* LaTl2BiSe4 (#10): GGA-PBEsol cell length a 7.429 Å, lattice constant b 4.294 Å, cell length c 7.898 Å
* LaCrFeP2 (#119), Co atom occupying a Fe lattice site (Co_Fe), 1 in 5: r²SCAN (remark: doubtful) cell length a 3.766 Å, cell length c 11.95 Å, average bond length at the dopant site (4 nearest neighbors) 2.243 Å, relative change in volume per atom 0.104 %
* CoPd (#187): GGA-PBEsol cell length a 2.646 Å, cell length c 16.81 Å
* neptunium disilicide (#15): GGA-PBEsol cell length a 5.486 Å, lattice constant b 5.480 Å, cell length c 7.523 Å
* Ti6CN (#163): r²SCAN cell length a 5.178 Å, cell length c 9.719 Å
* 1T-zirconium(IV) telluride (#164), Pb atom occupying a Zr lattice site (Pb_Zr), 5.56% Pb: r²SCAN+rVV10 cell length a 4.016 Å, cell length c 6.717 Å, average bond length at the dopant site (6 nearest neighbors) 3.105 Å, relative change in volume per atom 1.291 %
* Ti4As3 (I-43d), Sc substituting for Ti, 1 in 16: r²SCAN cell length a 7.692 Å, average bond length at the dopant site (9 nearest neighbors) 2.796 Å, relative change in volume per atom 1.179 %
* MgY2Te4 (#141), Bi atom occupying a Mg lattice site (Bi_Mg), 1 in 4: GGA-PBEsol cell length a 8.868 Å, cell length c 12.39 Å, average bond length at the dopant site (4 nearest neighbors) 2.980 Å, relative change in volume per atom 1.998 %